Calculated properties

1. BO2N [#25]: SevenNet-0+D3(BJ) (machine-learned potential) volume 10 Å³ per atom
2. NaAgTiWO6 [#146]: PBEsol formation energy -2.1 eV per atom
3. W3MoS4TeSe3 [#6]: MACE-MPA-0+D3(BJ) (machine-learned potential) formation energy -0.7 eV per atom
4. Pb5S4Se (100) [#12], 18.5 Å thick: r2SCAN mean distance to the nearest neighbour 2.834 Å, distance between the film's outermost nuclei 16.93 Å, shortest distance between two atoms 2.659 Å